DFT-r2SCAN gives NiAl (Pm-3m, no. 221) (constant hydrostatic P = 4 GPa, tension ∥ [111], other σij relaxed, σ and ε referenced to the state under P alone) (remark: not checked against measurements; in r2SCAN an instability sets in before the peak) an ideal tensile strength (first maximum of the true stress) of 28.5 GPa and an engineering tensile strain at peak stress of 25 %. DFT-PBEsol gives Ru (P63/mmc, no. 194) (constant hydrostatic P = 4 GPa, tension ∥ [2-1-10], other σij relaxed, σ and ε referenced to the state under P alone) (remark: not checked against measurements) an ideal tensile strength (first maximum of the true stress) of 33.6 GPa and an engineering tensile strain at peak stress of 12.5 %.